FrMnSe3Y in Cmcm by r2SCAN+rVV10 => me* along c 1.4 mₑ, electron effective mass along a 1.9 mₑ, electron effective mass me* along the b direction 26 mₑ
Cl6CsNp in R-3m by r2SCAN+rVV10 => mn* parallel to the (001) plane 25 mₑ, me* along c 44 mₑ
C30H28N2NiS4 in P-1 by r2SCAN+rVV10 => me* (15° from [111]) 21 mₑ, me* (17° from [01−1]) 40 mₑ
cation-ordered wurtzite N4WZn3 by r2SCAN => electron effective mass along a 1.0 mₑ, electron effective mass me* along the b direction 1.2 mₑ, me* along c 1.5 mₑ
K2NaRhCl6 in P-3m1 by r2SCAN+rVV10 => mn* parallel to the (001) plane 1.1 mₑ, me* along c 14 mₑ
C12H10BiI3N2 in P-1 by r2SCAN+rVV10 => me* (12° from [110]) 2.5 mₑ, me* (24° from [1−11]) 3.3 mₑ, me* (17° from [10−1]) 21 mₑ
Br6Rb2W in C2/m by r2SCAN+U+rVV10 => electron effective mass me* along the b direction 2.6 mₑ, electron effective mass in a direction tilted 3 degrees from the c axis 4.0 mₑ, mn* at 3° to the bc-plane normal 25 mₑ
AgAlO2 in R3m by r2SCAN => mn* parallel to the (001) plane 0.55 mₑ, me* along c 0.25 mₑ
CuO7V2Zn in C2 by r2SCAN => me* along c 2.1 mₑ, electron effective mass me* along the b direction 3.0 mₑ, me* (⊥ bc) 12 mₑ
CaGe2O7Zr in C2 by r2SCAN => electron effective mass in a direction tilted 20 degrees from the c axis 0.45 mₑ, mn* at 20° to the bc-plane normal 0.54 mₑ, electron effective mass me* along the b direction 0.64 mₑ
AsBaKO4 in Pnma by r2SCAN => me* along c 0.46 mₑ, electron effective mass me* along the b direction 0.47 mₑ, electron effective mass along a 0.47 mₑ
C2H10GaN in C2/c by r2SCAN+rVV10 => electron effective mass in a direction tilted 14 degrees from the c axis 0.61 mₑ, electron effective mass me* along the b direction 1.6 mₑ, mn* at 14° to the bc-plane normal 1.6 mₑ
B2GeO6V in R-3 by r2SCAN+U => mn* parallel to the (001) plane 1.1 mₑ, me* along c 2.9 mₑ
BaO5Ti2 in C2/m by r2SCAN => electron effective mass me* along the b direction 0.55 mₑ, mn* at 13° to the bc-plane normal 1.2 mₑ, electron effective mass in a direction tilted 13 degrees from the c axis 2.3 mₑ
C3H3N7O3 in P-1 by r2SCAN+rVV10 => me* (26° from [111]) 20 mₑ, me* (13° from [1−10]) 30 mₑ, electron effective mass in a direction tilted 19 degrees from the c axis 44 mₑ
Ag2GeS3 in Cmc21 by r2SCAN => me* along c 0.15 mₑ, electron effective mass me* along the b direction 0.23 mₑ, electron effective mass along a 0.24 mₑ